First-principles data

## free-standing (111) slab of polar orthorhombic (Pca21) Hf0.5Zr0.5O2 with 6 cation layers, polar axis along c, alternating Hf and Zr planes, clean surfaces
r²SCAN+rVV10 results
remark: this method missed its lab check
relative change in interlayer spacing from the bulk value for cation layers 1 and 2 (layer 1 at the positive face of the polarisation): 0.1 %
relative change in interlayer spacing from the bulk value for cation layers 2 and 3 (layer 1 at the positive face of the polarisation): 0.5 %
relative change in interlayer spacing from the bulk value for cation layers 3 and 4 (layer 1 at the positive face of the polarisation): 0.5 %
relative change in interlayer spacing from the bulk value for cation layers 4 and 5 (layer 1 at the positive face of the polarisation): 0.3 %
relative change in interlayer spacing from the bulk value for cation layers 5 and 6 (layer 1 at the positive face of the polarisation): 0.0 %

## free-standing (101) slab of polar orthorhombic (Pca21) ZrO2 with 8 cation layers, c-axis polarization, per 37 Å² cell: 1 extra Cl⁻ on the positive side, 1 extra H⁺ on the negative side
r²SCAN+rVV10 results
remark: not checked against measurements
relative change in interlayer spacing from the bulk value for cation layers 1 and 2 (layer 1 at the positive face of the polarisation): -10.3 %
relative change in interlayer spacing from the bulk value for cation layers 2 and 3 (layer 1 at the positive face of the polarisation): 3.5 %
relative change in interlayer spacing from the bulk value for cation layers 3 and 4 (layer 1 at the positive face of the polarisation): -3.4 %
relative change in interlayer spacing from the bulk value for cation layers 4 and 5 (layer 1 at the positive face of the polarisation): 2.3 %
relative change in interlayer spacing from the bulk value for cation layers 5 and 6 (layer 1 at the positive face of the polarisation): -2.3 %
relative change in interlayer spacing from the bulk value for cation layers 6 and 7 (layer 1 at the positive face of the polarisation): 5.2 %

## a free-standing (101) film of 8 cation layers cut from polar orthorhombic (Pca21) HfO2, polar axis c, with 1 NH3 taken up on each face per 36 Å² cell
r²SCAN+rVV10 results
remark: not checked against measurements; it may have no barrier to the lower form; only metastable
relative change in interlayer spacing from the bulk value for cation layers 1 and 2 (layer 1 at the positive face of the polarisation): -18.0 %
relative change in interlayer spacing from the bulk value for cation layers 2 and 3 (layer 1 at the positive face of the polarisation): 6.7 %
relative change in interlayer spacing from the bulk value for cation layers 3 and 4 (layer 1 at the positive face of the polarisation): -0.8 %
relative change in interlayer spacing from the bulk value for cation layers 4 and 5 (layer 1 at the positive face of the polarisation): 2.5 %
relative change in interlayer spacing from the bulk value for cation layers 5 and 6 (layer 1 at the positive face of the polarisation): 0.9 %
relative change in interlayer spacing from the bulk value for cation layers 6 and 7 (layer 1 at the positive face of the polarisation): 5.6 %